First-principles data

## Ru (P63/mmc, hexagonal), freestanding 1.07-nm-thick (0001)-oriented thin film, slab of 5 atomic layers, ordered H adlayer (7.9 atoms/nm²) on the top surface, 300 K, transport along [1-100]
PBEsol on rescaled r2SCAN geometries results
remark: not checked against measurements
ballistic conductance per unit width for a Fermi level shift of -0.2 eV: 20.3 G₀/nm
ballistic conductance per unit width for a Fermi level shift of -0.1 eV: 21.8 G₀/nm
ballistic conductance per unit width for a Fermi level shift of +0.1 eV: 22.0 G₀/nm
ballistic conductance per unit width for a Fermi level shift of +0.2 eV: 22.2 G₀/nm